Hf2Cr3Mn (space group R-3m) (+1.2% uniaxial strain along [11-20]) was studied in r2SCAN+rVV10, where its mean density of states in a window of roughly ±0.2 eV centred on E$_F$ equals 0.572 states/eV per atom, its E$_{strained}$ − E$_{unstrained}$ equals 1.353 meV per atom and its uniaxial stress (tension positive) equals 2.558 GPa.

Ti2Co3 (space group I4/mmm) (on the lattice of Fe2Co3) was studied in LDA, where its mean density of states in a window of roughly ±0.2 eV centred on E$_F$ equals 0.895 states/eV per atom, its spin polarization near E$_F$ equals -19.56 % and its highest spin moment of any atom equals 0.321 μB.